PBEsol gives Sb on Rh's site at the 1/2⟨110⟩ edge dislocation in Rh [Fm-3m] (Burgers vector 1/2⟨110⟩, line along ⟨112⟩, glide plane (111), one defect per 9.3 Å of line) a shortest interatomic distance to Sb at the core of 2.65 angstrom, a Löwdin charge on Sb at the dislocation core of 0.12 e, a distance from the dislocation core center to the most stable site of 3.4 angstrom and an excess Voronoi volume of the lowest-energy site, evaluated in the undecorated dislocation core of 4.5 %.

r2SCAN gives sp²-bonded a-BN with one extra Sb atom (charge 0, mean over cells' lowest sites) (remark: this method missed its lab check; the glass is a bond-switching model; the guest binds to a flaw of the glass in some cells) a distance between Sb and the closest atom of 2.16 angstrom.